DFT results

r2SCAN+rVV10 run on short-circuited Al(001)/BaTiO3(001)/Al(001) capacitor with a tetragonal P4mm film, 17 cation planes thick, ending in BaO, fcc Al strained to fit the film, started as one domain, polarity named as it started, planes counted from the interface that the polarization points away from (remark: not checked against measurements; the film split into two opposed domains, so its polarization and field are only means; an electrode reconstructed) finished: out-of-plane component of the cation–anion relative polar displacement for cation layer 7 = 0.09 Å, out-of-plane component of the cation–anion relative polar displacement for cation layer 8 = 0.08 Å, out-of-plane component of the cation–anion relative polar displacement for cation layer 9 = 0.04 Å, out-of-plane component of the cation–anion relative polar displacement for cation layer 10 = 0.01 Å, out-of-plane component of the cation–anion relative polar displacement for cation layer 11 = -0.03 Å, out-of-plane component of the cation–anion relative polar displacement for cation layer 12 = -0.08 Å
r2SCAN+rVV10 run on Ag(001)/wz-AlN(0001)/Ag(001) heterostructure under short-circuit conditions, 8-cation-layer monodomain film, abrupt interfaces, face-centered cubic silver strained to match, polarization pointing from the first layer to the last (remark: not checked against measurements; the electrode is strained by up to 7.0%; an electrode reconstructed) finished: out-of-plane component of the cation–anion relative polar displacement for cation layer 7 = 0.56 Å, out-of-plane component of the cation–anion relative polar displacement for cation layer 8 = 0.61 Å
r2SCAN+rVV10 run on shorted metal/ferroelectric/metal capacitor with a tetragonal BaTiO3 (001) film (space group P4mm) between a SrO-ended SrRuO3(001) bottom contact and an Ag(001) top contact, slab of 17 cation planes, TiO2-terminated, cubic perovskite SrRuO3 and fcc Ag strained to fit the film, sharp single-domain model, P directed toward the bottom interface, planes indexed from the top (remark: not checked against measurements) finished: out-of-plane component of the cation–anion relative polar displacement for cation layer 7 = 0.15 Å, out-of-plane component of the cation–anion relative polar displacement for cation layer 8 = 0.13 Å, out-of-plane component of the cation–anion relative polar displacement for cation layer 9 = 0.15 Å, out-of-plane component of the cation–anion relative polar displacement for cation layer 10 = 0.14 Å, out-of-plane component of the cation–anion relative polar displacement for cation layer 11 = 0.15 Å, out-of-plane component of the cation–anion relative polar displacement for cation layer 12 = 0.14 Å
r2SCAN+rVV10 run on a shorted capacitor of wurtzite AlN (0001) between RuAl(110) electrodes, 8 cation planes thick, CsCl-type RuAl strained to fit the film, abrupt single-domain model, polarized from bottom to top, with one N moved from the film's outermost layer into the electrode at the top interface, one per 83 Å², neutral cell, planes counted from the interface that the polarization points away from (remark: not checked against measurements; the electrode is strained by up to 6.2%; an electrode reconstructed) finished: out-of-plane component of the cation–anion relative polar displacement for cation layer 7 = 0.57 Å, out-of-plane component of the cation–anion relative polar displacement for cation layer 8 = 0.72 Å
r2SCAN+rVV10 run on short-circuited Ag(001)/PbZr0.5Ti0.5O3(001)/Ag(001) capacitor with a tetragonal P4mm film, 16 cation planes thick, ending in (Zr,Ti)O2 below and PbO above, ordered alloy, fcc Ag strained to fit the film, single domain, polarized toward the top interface, planes counted from the interface that the polarization points away from (remark: not checked against measurements) finished: out-of-plane component of the cation–anion relative polar displacement for cation layer 7 = 0.34 Å, out-of-plane component of the cation–anion relative polar displacement for cation layer 8 = 0.45 Å, out-of-plane component of the cation–anion relative polar displacement for cation layer 9 = 0.33 Å, out-of-plane component of the cation–anion relative polar displacement for cation layer 10 = 0.45 Å, out-of-plane component of the cation–anion relative polar displacement for cation layer 11 = 0.33 Å, out-of-plane component of the cation–anion relative polar displacement for cation layer 12 = 0.45 Å
r2SCAN+rVV10 run on a shorted capacitor of tetragonal (P4mm) BaTiO3 (001) on SrO-ended SrRuO3(001) and under Pt(001), 17 cation planes thick, ending in TiO2, cubic perovskite SrRuO3 and fcc Pt strained to fit the film, abrupt single-domain model, polarized away from the top interface, reached by spontaneous reversal from the opposite polarity, planes counted from the interface that the polarization points away from (remark: not checked against measurements) finished: out-of-plane component of the cation–anion relative polar displacement for cation layer 7 = 0.13 Å, out-of-plane component of the cation–anion relative polar displacement for cation layer 8 = 0.11 Å, out-of-plane component of the cation–anion relative polar displacement for cation layer 9 = 0.13 Å, out-of-plane component of the cation–anion relative polar displacement for cation layer 10 = 0.11 Å, out-of-plane component of the cation–anion relative polar displacement for cation layer 11 = 0.13 Å, out-of-plane component of the cation–anion relative polar displacement for cation layer 12 = 0.11 Å